Computed values

LiCrTcO4 (lithium chromium technetium oxide) (Imm2) was studied in r²SCAN+U, where its largest atomic magnetic moment equals 2.42 Bohr magnetons, its volume magnetization μ0M equals 0.00 T and its FM stabilisation energy against the most favourable competing order equals -119 meV per magnetic atom.